Computed values

reaction N2H4* → NH2NH* + H* on Ir(111) precovered with 1.9 hfac per nm², 1.61 nm² cell, hfac: hexafluoroacetylacetonate; harmonic transition-state theory on rev-vdW-DF2 (remark: this method missed its lab check on clean surfaces' barriers; the barrier may be too high, as the path starts above the reactants' lowest state); log₁₀ of the forward rate constant k_f (s⁻¹) at 200 °C 3.1; log₁₀ of the forward rate constant k_f (s⁻¹) at 300 °C 4.9; log₁₀ of the forward rate constant k_f (s⁻¹) at 400 °C 6.2; log₁₀(k_−1/s⁻¹), reverse step, per site with θ = 1 for each reacting adsorbate, T = 300 °C 4.1
silanol-terminated alpha-quartz SiO2(0001) (9.7 OH nm⁻², all geminal), ordered monolayer of the aminosilane C10H16F9NSi (O-H* + R-SiMe2(NMe2) → O-SiMe2R* + HNMe2, R = 1H,1H,2H,2H-perfluorohexyl), grafting density 2.44 molecules/nm², 2 per simulation cell; optB88-vdW on rev-vdW-DF2 geometries (remark: this kind of calculation missed its lab check; such changes were mostly too negative); work function change upon coating (vacuum level shift, no band bending) -0.02 eV
SiClF* → SiF* + Cl* on the Mo/Si-terminated (110) surface of tetragonal MoSi2; RPBE//rev-vdW-DF2; energy barrier for the surface reaction from the adsorbed initial state 0.19 eV
fluorinated monoclinic ZrO2(-111), with 18.0 F per nm², recoil ejection of ZrF from the surface, kick along the outward normal to the group ZrF as a whole, which has 3 Zr-O and 4 Zr-F bonds to the surface and whose Zr lies 1.80 Å below the highest atom, 1.33 nm² cell at 0 K, one trajectory after a recoil of 15.45 eV, the departing fragment being the kicked atoms with any ligands that hung on them, less any that have broken away; r²SCAN molecular dynamics; maximum restoring force on the departing fragment 5.56 eV/Å; elevation gain of the outgoing fragment where the pull-back force peaks 1.91 Å
CuAu-I ordered InGaAs2 (space group P-4m2, no. 115), V_In–Si_In, alloy with ordered site occupancies, energetically preferred defect structure taken separately for each charge; HSE06 (remark: not checked against measurements); relaxation volume at charge -2, Fermi level at the top of the valence band -41.0 Å^3; V_rel (q = -2, E_F = CBM) -74.3 Å^3; dE_f/dε_∥ ((001) biaxial strain, tension positive, charge state -2, E_F = E_VBM) 231 meV/%; formation energy change per unit tensile strain under uniaxial stress along [100] (tetragonal axes), lowest value over orientations, q = -2, E_F at the valence band maximum 104 meV/%; formation energy change per unit tensile strain under uniaxial stress along [100] (tetragonal axes), highest value over orientations, q = -2, E_F at the valence band maximum 122 meV/%
wurtzite GaN (space group P63mc, no. 186), V_N–P_N, μ_tot(q = +2) = 1 μB, μ_tot(q = +1) = 0 μB; DD-r²SCAN (remark: one charge is never the lowest (negative U); such values missed their lab check); vertical luminescence energy for conduction-band electron capture, initial defect charge +2 2.14 eV; vertical hole photoionization energy of the defect in charge state +2 1.55 eV
monoclinic HfO2 (space group P21/c), Ba on Hf's site next to S on O's site, charge -1, spin 1/2, on the O site with 3 Hf at a mean 2.08 Å, about C1 symmetry, nucleus: O with 3 Hf at 2.10 to 2.15 Å, 2.54 Å from the atom with the most spin; HSE06 (remark: this charge is never the stable one); ¹⁷O A-tensor eigenvalue of smallest magnitude -5.96 MHz; ¹⁷O A-tensor eigenvalue of intermediate magnitude -6.28 MHz; largest-magnitude principal value of the ¹⁷O hyperfine tensor -28.7 MHz; core spin-polarisation contribution to A_iso(¹⁷O) 6.03 MHz
one Zn atom on free-standing monolayer 1T-PtSe2 with one Pt vacancy, where it lands from above, in a periodic sheet of 47 atoms; HSE06+rVV10 on r²SCAN+rVV10 geometries; highest occupied level relative to vacuum on the atom side -5.28 eV; energy of the lowest unoccupied state referenced to the atom-side vacuum level -4.35 eV
single Rh adatom on 0.25 ML S/Rh(111); transition-state theory on RPBE (remark: not checked against measurements; the added element's arrangement is assumed; the prefactor is assumed, and may be tenfold off); jump rate per path along the easiest diffusion direction at 25 °C 6300 s⁻¹; jump rate per path along the easiest diffusion direction at 100 °C 510000 s⁻¹; jump rate per path along the easiest diffusion direction at 250 °C 8.2e+07 s⁻¹; jump rate per path along the easiest diffusion direction at 400 °C 1.5e+09 s⁻¹
Al(CH3)2Cl adsorbed on an aluminum-terminated RuAl(100) slab precovered with 13.0 fluorine atoms per nm², in-plane cell area 1.07 nm²; optB88-vdW//rev-vdW-DF2 (remark: the same calculation in rev-vdW-DF2 missed its lab check on clean surfaces; the surface itself rearranges; the layer rearranges into a higher form than its reference, and a lower one may exist; an adsorbed state may be short-lived); adsorption energy, with more negative values meaning stronger binding -1.67 eV
gaseous Y(NEtMe)2(OH)⁺, doublet, rearranged, cation of: bis(ethylmethylamido)(hydroxo)yttrium; ωB97X-D3(BJ); shortest Y–N interatomic distance 2.091 Å; r(Y-O) 1.988 Å
H_i near HfO2/In-terminated InP(001), 4.3 Å into the amorphous HfO2 from interface 1, the upper cation-terminated (001) face of InP against HfO2, bonded to 1 O at charge +1, bonded to 3 Hf at charge -1; HSE06 (remark: one site in one model; one charge is only metastable; includes a wider rearrangement of the stack; its depth differs with its charge; this method missed its lab check); energy of the +1/-1 transition level relative to the valence-band edge of InP 2.06 eV; E_CBM(InP) − ε(+1/-1) -0.74 eV; Fermi level above the amorphous HfO2 VBM at which charge states +1 and -1 have equal formation energy 3.72 eV; depth of the (+1/-1) defect level below the conduction band edge of amorphous HfO2 1.83 eV